Compound & Space group & Method & Calculated energy band gap [eV] \\
\hline
ordered Ta$_{0.5}$Nb$_{0.5}$N & I4$_1$/amd, #141 & DFT-LDA & 0.00 \\